Task: estimate the DFT-r2SCAN result for a (010)-oriented surface of KCu5Si3 (Cmcm, #63).
Answer: E_vac − EF 3.2 eV

Q: What does r2SCAN+rVV10 give for Zn3GaS4Cl (P-4, #81)?
A: The mean atomic volume is 21 Å3/atom.

Q: What does r2SCAN, Reuss's bound at 300 K give for Na2GeO3 (Cmc21)?
A: The r2SCAN-calculated K_Reuss at room temperature is 55.5 GPa.

Task: estimate the r2SCAN+rVV10 result for the (001) surface of Ca2Sc2O5 (Pnma).
Answer: VBM depth below vacuum 5.5 eV

Task: estimate the DFT-r2SCAN result for La3YSi4O13 (P-1, #2).
Answer: D_calc 4.96 g/cm3, energy relative to competing phases 52 meV per atom and cohesive energy per atom 6.79 eV atom⁻¹

Q: What does r2SCAN+rVV10 give for the (30-2) surface of NbOI3 (C2)?
A: The surface energy γ is 0.1 J m⁻².

Q: What does DFT-r2SCAN give for LaAl2N3 (Cmc2_1, #36)?
A: The mean atomic volume is 13 Å3/atom.

Task: estimate the r2SCAN+U result for Na2Ni2Mo3O12 (Pna2_1, #33).
Answer: formation energy per atom -1.9 eV atom⁻¹

Task: estimate the r2SCAN+rVV10 result for Pb2Ac2O7 (Fd-3m, #227).
Answer: bulk elastic modulus 142 GPa

Task: estimate the DFT-HSE06 result for TlLaMo2O8 (I-4, #82).
Answer: net magnetic moment μ 0.0 Bohr magnetons per atom

Q: What does DFT-r2SCAN give for Fe3Pt (Pm-3n, #223)?
A: The D_calc is 11.42 g/cm3, the energy relative to competing phases is -2 meV per atom, the cohesive energy per atom is 5.13 eV atom⁻¹ and the density of states at the Fermi energy is 0.51 per eV per atom.

Task: estimate the DFT (LDA) result for KLiSn2 (I4_1/acd, #142).
Answer: formation energy per atom -0.3 eV atom⁻¹

Q: What does DFT-r2SCAN give for ZrTi3Si4 (Pmmn, #59)?
A: The D_calc is 4.64 g/cm3, the energy relative to competing phases is 27 meV per atom, the cohesive energy per atom is 5.62 eV atom⁻¹ and the density of states at the Fermi energy is 0.31 per eV per atom.

Q: What does DFT-PBEsol give for Y2MgNi2 (P4/mbm, #127)?
A: The formation energy per atom is -0.4 eV atom⁻¹.

Task: estimate the DFT-r2SCAN result for Fe15Al32 (P4/mmm, #123).
Answer: formation energy per atom -0.2 eV atom⁻¹

Task: estimate the DFT-r2SCAN result for Ta2AlB2 (Pmmn, #59).
Answer: mean atomic volume 12 Å3/atom